DFT results

Calculations on the (10-10) facet of Hf5BSb3 (P63/mcm) with r²SCAN yield a surface energy σ of 1.1 J/m^2. Calculations on the (110) facet of CaCdIn4Se4S4 (F-43m) with r²SCAN+rVV10 yield a surface energy σ of 0.4 J/m^2. With r²SCAN+rVV10, we obtain for the (001) facet of Ba2GaGeN (P21/m) a surface energy σ of 0.7 J/m^2. With r²SCAN+rVV10, we obtain for the (100) facet of Cs4SnSe4 (P-43n) (remark: perhaps lowered by a distortion) a surface energy σ of 0.3 J/m^2. With r²SCAN+rVV10, we obtain for the (010) surface of Ac3Pb4 (Cmcm) (another cut) a surface energy σ of 0.8 J/m^2. Calculations on the (100) facet of ScFe2Sn (I4/mmm) with r²SCAN (remark: perhaps lowered by a distortion) yield a surface energy σ of 1.1 J/m^2. With r²SCAN, we obtain for the (001) facet of KIr2B2 (I4/mmm) a surface energy σ of 0.5 J/m^2. With r²SCAN, we obtain for the (100) surface of Al5Ge (Cmmm) a surface energy σ of 0.8 J/m^2. Calculations on the (210) surface of SrLaAlTiO6 (F-43m) with r²SCAN yield a surface energy σ of 1.7 J/m^2. Calculations on the (11-20) facet of TiSn2 (P6222) with r²SCAN yield a surface energy σ of 1.0 J/m^2. Calculations on the (100) facet of CuPd7O12 (P2/m) with r²SCAN yield a surface energy σ of 1.0 J/m^2. Calculations on the (11-23) facet of YThCu6Be4 (P6/mmm) with r²SCAN yield a surface energy σ of 1.7 J/m^2. With r²SCAN, we obtain for the (11-20) facet of La2Ti3O9 (P-3c1) a surface energy σ of 1.2 J/m^2. Calculations on the (211) surface of ZnTiN2 (P21) with r²SCAN+rVV10 (remark: may be polar) yield a surface energy σ of 2.1 J/m^2. With r²SCAN, we obtain for the (111) facet of Pb4Ti2Ta2O13 (C2221) a surface energy σ of 0.9 J/m^2. With r²SCAN+rVV10, we obtain for the (001) facet of KBa3Hf3O8F3 (P4/nmm) a surface energy σ of 0.3 J/m^2.